When the recoil ejection of F from the surface of a-InGaZnO₄ dosed with 3.4 HF per nm², starting from the bare surface (F coordinated to 1 In of the surface and sitting 0.90 Å below the top atom, one run after a 6.529 eV kick straight out along the normal, lateral cell area 1.16 nm², 0 K) is calculated with r²SCAN molecular dynamics (remark: the fragment may still share charge with the slab where its flight was stopped; a learned potential made the glass), the force pulling the F back (at 62.66 fs) is 0.43 eV/Å and the force pulling the F back (at 76.16 fs) is 0.19 eV/Å. We ran r²SCAN molecular dynamics on the recoil ejection of F from the surface of fluorinated rutile GeO2(110), with 5.6 terminal F and 5.6 bridging F per nm² (outermost F atom with 1 F-Ge bond to the surface, 5.418 eV recoil along the outward surface normal, 1.07 nm² cell, 0 K, single trajectory) and found that its force pulling the F back (at 7.73 fs) is 4.11 eV/Å, its force pulling the F back (at 17.91 fs) is 2.84 eV/Å, its force pulling the F back (at 32.6 fs) is 1.09 eV/Å, its force pulling the F back (at 50.59 fs) is 0.49 eV/Å and its force pulling the F back (at 74.58 fs) is 0.14 eV/Å.